First-principles data

antiperovskite Ti3InC / PBE / enthalpy of formation -0.6 eV/atom
ordered In0.5Ga0.5Sb [P3m1, No. 156] / PBE / enthalpy of formation -0.1 eV/atom
ordered Sn0.5Ge0.4Si0.1 [R3m, No. 160] / PBEsol / enthalpy of formation 0.1 eV/atom
TaTiIr4 [F-43m] / PET-MAD-S 1.6 (machine-learned potential) / enthalpy of formation -0.4 eV/atom